Q: What does transition-state theory on optB88-vdW//r2SCAN+rVV10 give for the reaction [C2H5O]* + Ru(tmm)(CO)3 → [C2H5O]Ru(tmm)(CO)2* + CO (Ru(tmm)(CO)3 = tricarbonyl(trimethylenemethane)ruthenium) at a full inhibitor layer of ethanol (bound by EtOH → C2H5O* + ½ H2; 5.9 per nm²), less one molecule per cell, on bare Mo(110) (1.54 nm² cell, gas at 10 Pa) (remark: not checked against measurements; a lower path may exist; from a constrained structure, not a true saddle; the reference layer relaxed to a lower form; the top may be a constrained point on the way into the layer; with estimated vibrations)?
A: The log10 of the rate constant from the adsorbed state in s⁻¹ at 250 °C is 3.5.

Q: What does RPBE give for a single Mo adatom on Ru(0001) with Au in a quarter of its top layer (remark: not checked against measurements; the added element's arrangement is assumed)?
A: The adatom migration barrier for hopping in the most favourable direction is 1.781 eV and the surface exchange barrier is 1.759 eV.

Q: What does r2SCAN give for an In atom (neighbours O at 2.09, 2.09, 2.15, 2.17 and 2.23 Å; nearest metal Ga at 3.20 Å; 2.42 Å from the defect) at interstitial H (charge +1; as a hydroxyl; nearest metals In at 2.4 Å, In at 2.6 Å, Ga at 2.9 Å, In at 3.0 Å and Ga at 3.1 Å) in non-crystalline InGaZnO4 (remark: such values missed their lab check, which had only other elements; a learned potential made the glass; the sign means little, as η is near 1)?
A: The quadrupole coupling constant C_Q of ¹¹⁵In is -232 MHz and the η_Q is 0.92.

Q: What does RPBE-D3//r2SCAN+rVV10 give for BCl3 on β-Si3N4(0001) with surface coverages of 6.0 OH/nm² and 6.0 NH/nm² (molecular adsorption, coverage 0.67 nm⁻²) (remark: not checked against measurements; the surface is metastable, as it has a lower form; a bond of the surface opens)?
A: The E_ad (negative values indicate attraction to the surface) is -0.80 eV.

Task: estimate the rev-vdW-DF2//r2SCAN+rVV10 result for Zr(NMe2)4 adsorbed on amorphous SiO2 with 4.1 OH per nm² (coverage 0.69 per nm², reacted: ZrC8H26N4 (with H2 from the surface, on O)) (remark: the same calculation in r2SCAN+rVV10 missed its lab check; one small patch, and a learned potential made the glass; the surface is metastable, as it has a lower form; other products may be lower).
Answer: ΔE_ads, reactive, from the gas phase (exothermic < 0) -3.34 eV

Q: What does PBEsol on HSE06 geometries give for an As dopant on an O site (As_O) in beta-Ga2O3 (charge state +2, total spin 1/2, O site with CN = 3 (avg. O–Ga 1.91 Å), point group ≈ C1) (remark: this charge is never the stable one)?
A: The total spin-up minus spin-down population of the As atoms is 0.50 electrons, the total spin-up minus spin-down population of the Ga atoms is 0.12 electrons and the total spin-up minus spin-down population of the O atoms is 0.39 electrons.

Task: estimate the HSE06 (partly with r2SCAN force constants) + T-matrix and Boltzmann transport result for interstitial Fe in zinc-blende AlAs in F-43m (neutral, 2 unpaired electrons, 1e20 defects/cm³) (remark: the same calculation in r2SCAN missed its lab check; leaves out scattering by the defect's spin or reorientation).
Answer: defect contribution to the mean phonon scattering rate at 0.5 THz 0.011 ns⁻¹, defect contribution to the mean phonon scattering rate at 1 THz 0.22 ns⁻¹, defect contribution to the mean phonon scattering rate at 1.5 THz 1.6 ns⁻¹, defect contribution to the mean phonon scattering rate at 2 THz 7.3 ns⁻¹, defect contribution to the mean phonon scattering rate at 3 THz 33 ns⁻¹ and defect contribution to the mean phonon scattering rate at 4 THz 55 ns⁻¹

Task: estimate the r2SCAN molecular dynamics result for one impact of a neutral 25 eV Ar atom on (100)-oriented silicon with 10.2 × 10¹⁴ chlorine atoms/cm² added to its bare p(2×2) asymmetric-dimer surface (normal impact, in-plane distance from the aim point 1.95 Å for Cl (depth 1.1 Å) and 1.75 Å for Si (depth 4.3 Å), sample at 0 K, depths referenced to the topmost host atom, negative outward) (remark: one trajectory, not a mean).
Answer: projectile nearest-neighbour distance after 39.2 fs 2.60 Å, projectile nearest-neighbour distance after 46.1 fs 2.31 Å, projectile nearest-neighbour distance after 68.2 fs 1.84 Å, projectile nearest-neighbour distance after 76.8 fs 1.92 Å, projectile nearest-neighbour distance after 233.4 fs 2.81 Å and projectile nearest-neighbour distance after 380.4 fs 2.99 Å

Task: estimate the PBEsol result for the twin boundary on (43-71) in WC-type TaN (remark: not checked against measurements; a lower structure may exist).
Answer: grain boundary energy 2.900 J m⁻²

Q: What does LDA on r2SCAN+rVV10 geometries give for a free-standing (001) film of 6 cation layers cut from polar orthorhombic (Pca21) HfO2 (polar axis c, with 1 × (F⁻ added on the positive face and H⁺ added on the negative face) per 26 Å² cell) (remark: not checked against measurements)?
A: The γ_surf (mean of both faces, relative to the crystal and free HF at 0 K) is 1.33 J m⁻², the total energy referenced to the bulk monoclinic (P21/c) crystal and isolated HF molecules at T = 0 K is 410.6 meV per cation and the bulk energy difference ΔE, parent phase minus monoclinic (P21/c) phase is 48.6 meV per cation.

Task: estimate the spin-polarized r2SCAN+rVV10 on geometries relaxed without spin result for a shorted capacitor of tetragonal (P4mm) PbTiO3 (001) between SrO-ended SrIrO3(001) electrodes (17 cation planes thick, ending in TiO2, cubic perovskite SrIrO3 strained to fit the film, abrupt single-domain model) (remark: the same calculation in r2SCAN+rVV10 missed its lab check; carriers spilled into the film in r2SCAN+rVV10, so barriers and fields reflect a pinned band edge, not the interface; includes any change in the interface's bonding).
Answer: electron barrier change ΔΦ_n upon polarization switching (away from the electrode minus toward it) 1.54 eV

Q: What does DD-r2SCAN give for Mo in an interstitial position (Mo_i) in wurtzite GaN (M_tot = 2 μ_B at q = +4, M_tot = 3 μ_B at q = +3, metastable state at q = +4) (remark: such barriers missed their lab check, and real ones can be far lower)?
A: The electron capture barrier from Marcus theory (initial charge state +4) is 1.72 eV, the height of the crossing point above the initial-state minimum in the configuration coordinate diagram, hole capture at q = +3 is 0.03 eV and the Marcus activation energy for hole capture by the defect in charge state +3 is 0.04 eV.

Task: estimate the r2SCAN+rVV10 result for (Be, Ti)-codoped w-AlN with Be on 12.5% and Ti on 12.5% of cation sites (stress-free, Al36Be6Ti6N48 SQS supercell, one configuration).
Answer: mean Born effective charge of N, ⊥ c -2.62 e and Z*_33(N), mean, with axis 3 along c -2.83 e

Q: What does LC-ωPBE-D3(BJ)/SMD//B3LYP-D4 give for joint attack of aqueous HF and H3O⁺ on cluster-modeled low-k organosilicate (Si(OSiH3)3-CH3) with Si-C bond rupture (3 extra explicit H2O, [preassociated etchant] = 1 M, associative mechanism) (remark: this method missed its lab check)?
A: The ΔG_RC relative to isolated reactants (T = 25 °C) is 34.4 kJ/mol, the Gibbs energy of activation for TS1 measured from the separated reactants (Si-F formation and H transfer, 25 °C) is 96.7 kJ/mol, the free energy of the adduct intermediate relative to the isolated reactants at 25 °C is 84.0 kJ/mol, the relative free energy of TS2 at 25 °C (Si-C cleavage and H transfer, separated reactants taken as zero) is 178.3 kJ/mol and the ΔG_PC relative to isolated reactants (T = 25 °C) is -68.8 kJ/mol.

Task: estimate the harmonic transition-state theory on rev-vdW-DF2 result for the reaction CH3CH(CH2)NC* → CH3C(CH2)NC* + H* on Ni(111) (remark: this method missed its lab check on barriers).
Answer: log10 k_fwd (s⁻¹) at 200 °C 8.3, log10 k_fwd (s⁻¹) at 300 °C 9.0, log10 k_fwd (s⁻¹) at 400 °C 9.5 and log10(k_rev/s⁻¹) at 300 °C, per site at unit coverages 5.7

Task: estimate the r2SCAN on HSE06 geometries result for Si on Hf's site in HfZrO4 in Pc (polar orthorhombic phase, Hf and Zr in alternate (001) planes, charge +1, spin 1/2, about C1 symmetry, nucleus: Zr with 7 O at 2.10 to 2.22 Å, 2.14 Å from the atom with the most spin).
Answer: quadrupolar coupling constant of ⁹¹Zr 17.2 MHz and atomic spin population (Voronoi partitioning) -0.009 electrons

Q: What does RPBE//rev-vdW-DF2 give for the surface reaction Al(N(CH3)2)I2(ads) → AlI2(ads) + N(CH3)2(ads) on the Al termination of Al3Ti(110)?
A: The forward activation barrier from the adsorbed reactant is 0.75 eV and the apparent activation barrier, referenced to the gas-phase reactant is -0.61 eV.